Calculated properties

| Formula | Space group | Case | Functional | Remark | Result |
|---|---|---|---|---|---|
| a-SiO₂ surface, F surface density 4.1 nm⁻² | - | ligand transfer F* + GaCl3 → Cl* + GaFCl2, which hands Cl to a top Si atom (originally bonded to 3 O and 1 F), 1.45 nm² cell | HSE06-D3(BJ)//r2SCAN+rVV10 | not checked against measurements; one patch of a glass that a learned potential made; the surface is metastable, as it has a lower form | E_ads of the reactant prior to reaction (more negative = stronger binding) -0.75 eV; ΔE (separated reactants → separated products) 0.89 eV; ΔE_rxn (separated reactants → adsorbed products, before desorption) -0.07 eV; reaction energy of the product desorption step 0.96 eV |
| monoclinic HfO2 | P21/c | Si on Hf's site next to Ti on Hf's site, charge -1, spin 1/2, about C1 symmetry, nucleus: Ti with 7 O at 2.01 to 2.33 Å and 1 Si at 2.83 Å, part of the defect and with the most spin | DD-PBE0 on HSE06 geometries | - | Voronoi atomic spin population ρ 0.900 electrons |
| gas-phase reaction MoH2Cp2 + cyclo[NHSiH2NHSiH2] → MoH(NHSiH2NHSiH3)Cp2 | - | second reactant: a molecular model of a silazane ring of two Si; surface modeled: silicon nitride | ωB97X-D3(BJ) | a structure keeps a stray imaginary mode | length of the reacting Si–N bond in the second reactant 1.73 Å; Mayer's bond order for the reacting silicon-nitrogen bond in the second-listed reactant 1.05; Hirshfeld charge of the reacting Si atom in the second reactant 0.42 e |
| amorphous InGaZnO_x (In/Ga/Zn molar ratio 1/2/1) | - | Zn atom (bonded to 4 O at 1.90 to 2.03 Å), defect-free, quenched sample 8 | HSE06 on r2SCAN geometries | such values missed their lab check; a learned potential made the glass | nuclear quadrupole coupling constant C_Q of ⁶⁷Zn 29.7 MHz |
| O vacancy near the Al₂O₃/Ga-terminated GaSb(001) interface | - | 0.2 Å into the amorphous Al2O3 from interface 1, the upper cation-terminated (001) face of GaSb against Al2O3, total charge +1, reaction: H in the O vacancy → the vacancy + H on a nearby anion | HISS | one path at one site in one model; the products have a lower arrangement; not checked against measurements | ETS − EFS 0.79 eV; reaction energy (negative = exothermic) 1.28 eV |
| wurtzite AlN | P63mc | Mg on Al's site next to Y on Al's site, charge 0, spin 1/2, about Cs symmetry, nucleus: Y with 5 N at 2.14 to 2.81 Å, part of the defect, 2.17 Å from the atom with the most spin | r2SCAN on HSE06 geometries | - | Voronoi atomic spin population ρ 0.044 electrons |
| N(CH₃)₂ loss from adsorbed Al(N(CH₃)₂)(EtCp) to give Al(EtCp)* + N(CH₃)₂* on Al/Ru-terminated RuAl(110) | - | - | optB88-vdW//rev-vdW-DF2 | the same calculation in rev-vdW-DF2 missed its lab check; an adsorbate's ring lies on the surface, and has nearly left its metal | ETS − EIS, with the adsorbed reactant as initial state 0.90 eV |
| unsaturated bond on a Si atom bonded to three other Si atoms, close to the interface of HfO₂ on Si(001) | - | 0.7 Å into the Si from interface 2, the lower (001) face of Si against HfO2, total charge 0, reaction: Si-H + NH3 → Si-NH2 + H2 | HISS | one path at one site in one model; an end point may not be fully relaxed; more than one step, with one saddle converged; not checked against measurements | forward activation energy 1.20 eV |
| Y diffusion in bulk Rh | - | - | r²SCAN | this method missed its lab check | migration energy of the Y–vacancy pair on Rh sites 1.80 eV |
| wurtzite GaN | - | Ca_Ga–Mn_Ga pair, charge 0, spin 3/2, about Cs symmetry, nucleus: Mn with 4 N at 1.77 to 1.93 Å, part of the defect and with the most spin | r2SCAN on HSE06 geometries | transition-metal guests' couplings missed their lab check; the orbital term is left out, and may be large | ⁵⁵Mn isotropic hyperfine coupling constant -63.2 MHz; axial hyperfine constant b(⁵⁵Mn) (A∥ = A_iso + 2b) -39.1 MHz |
| Ti5Si3 | P63/mcm | Ca migration by the vacancy mechanism, on Ti's site, paired with a vacancy of Ti | r²SCAN | not checked against measurements | solute–vacancy binding energy (positive = attractive) 0.14 eV |
| shorted Hf₀.₅Zr₀.₅O₂-based FeCAP (Pca21 phase, (111) orientation) with Rh(111) electrodes | - | 6 cation planes thick, ordered alloy, fcc Rh strained to fit the film, abrupt single-domain model, polarization counted from cubic fluorite, with 1/2 O added for each outermost cation at its top interface, at the bottom electrode | PBEsol with a finer k-mesh on r2SCAN+rVV10 geometries | the same calculation in r2SCAN+rVV10 missed its lab check; includes any change in the interface's bonding | n-type Schottky barrier for P away from the electrode relative to P toward it -0.03 eV |
| Y substituted at the Ta position in non-crystalline TaB₂ | - | mean over sites | RPBE on r2SCAN geometries | not checked against measurements; a learned potential made the glass | substitution energy relative to bulk Y and bulk Ta 0.45 eV |
| gas-phase oxidative-addition pathway from IrCl(CO)₃ + CH₃CH₂I to Ir(C₂H₅)ClI(CO)₃ | - | - | PW6B95-D3(BJ)//ωB97X-D3(BJ) | the same calculation in ωB97M-V missed its lab check on activation energies; backside and radical paths weren't searched | enthalpy of the singlet transition state relative to the separated reactants at 298 K 136.5 kJ/mol |
| a-La₂Si₂O₇ | - | one He atom, at one cell's bottleneck, in a ring of 2 La, 2 Si and 4 O atoms, centred 1.91 Å from the nearest atom of the undisturbed glass, closest contact He to O 2.24 Å | r2SCAN on r2SCAN+rVV10 geometries | not checked against measurements; a learned potential made the glass | Ea for permeation (highest transition state on the easiest route through the glass vs. the free gas) 1.03 eV; energy barrier for diffusion along the easiest path through the glass (highest point minus lowest-energy site) 0.92 eV |
| L10 TiAl(101) / 7.2 Cl atoms per nm² / L10 TiAl(101) junction | - | listed from the bottom up, close-packed rows parallel, the two leads aligned | PBEsol + Landauer transport | the same calculation in r2SCAN missed its lab check on sharp joins of pure metals; an idealized interface; its magnetic state is unsure; a lower structure may exist | spin-resolved specific resistance (spin up) 4.83 fΩ m²; AR_↓ 4.83 fΩ m² |
| clean InP(110) surface | - | Si atom (bonded to 2 N and 2 C) of intact adsorbed SiMe2(NMe2)2, coverage 0.68 per nm² | HSE06 ΔSCF on r2SCAN+rVV10 geometries | its lab check passed, but had no case like this | Si 2p3/2 core-level binding energy (CLBE, from the surface's pre-adsorption vacuum level, aligned to one measured peak) 106.27 eV |
| 3C-SiC | - | Au_Si center, 3C polytype, charge +1, spin 1, about C1 symmetry, nucleus: C with 4 Si at 1.88 to 1.89 Å, 2.92 Å from the atom with the most spin, mean of 3 alike | PBEsol on HSE06 geometries | the ground state is unsure | carbon-13 contact hyperfine coupling 5.98 MHz; dipolar ¹³C hyperfine coupling constant T (A∥ = a_iso + 2T) 1.85 MHz; Voronoi atomic spin population ρ 0.034 electrons |
| Bi_4 on clean rutile TiO₂(110) | - | lowest form found, unreacted with the surface | HSE06+D3(BJ)//r2SCAN+rVV10 | the same calculation in r2SCAN+rVV10 missed its lab check; depends on the slab's thickness | binding energy per atom relative to isolated adatoms (positive = bound) 1.28 eV; Eb = (E_slab + n E_atom − E_cluster/slab)/n 2.45 eV; ΔE of fission into supported clusters of size 2 and 2 2.12 eV |
| gaseous MgEt2 | - | name: diethylmagnesium | binary-encounter-Bethe (BEB) theory on G0W0 levels//ωB97X-D3(BJ) | this method missed its lab check | total electron ionization (EI) cross-section maximum 16.3 Å² |
| ligand dissociation over Al-terminated NiAl(100) (*Ni(CH₃CH(CH₃)NC(CH₃)NC(CH₃)CH₃) → *Ni + *CH₃CH(CH₃)NC(CH₃)NC(CH₃)CH₃) | - | - | rev-vdW-DF2 | this method puts whole depositions too far uphill | reaction energy for separately adsorbed reactants and products -0.26 eV |
| SiH3SiHSiH3 adsorbed on Si-terminated NbSi2(10-12) precovered with 9.1 Cl per nm² | - | 1.53 nm² cell | rev-vdW-DF2 | this method missed its lab check on clean surfaces; the surface itself rearranges; the layer rearranges into a higher form than its reference, and a lower one may exist; the layer has a lower arrangement that the search missed; the search may have missed a lower arrangement of the layer; may include a further rebuilding of the surface | formation energy w.r.t. SiH₄(g) + H₂(g) 0.03 eV |
| Ge | No. 227 | periodically ordered alloy containing 1 In_Ge per 16 Ge lattice sites, neutral Ge15In cell of symmetry F-43m, in shear on (111) along [11-2], other stresses relaxed | r²SCAN | - | strain normal to the shear plane at 1.4% shear strain 0.0 %; strain normal to the shear plane at 3.5% shear strain -0.1 %; strain normal to the shear plane at 7% shear strain 0.0 %; strain normal to the shear plane at 10.5% shear strain -0.1 %; strain normal to the shear plane at 14% shear strain 0.0 %; strain normal to the shear plane at 17.5% shear strain 0.0 % |
| O vacancy near the interface of Hf₀.₅Zr₀.₅O₂ on SiO₂ on Si(001) | - | 2.7 Å into the amorphous Hf0.5Zr0.5O2 from interface 2, the first interface of SiO2 with Hf0.5Zr0.5O2, at a site bonded to 1 Hf + 2 Zr | r²SCAN | one site in one model; includes a wider rearrangement of the stack; not converged with the cell's size; a lower structure may be missing; the same calculation in HSE06 missed its lab check | Et − Ev (+2/0), Si 0.67 eV |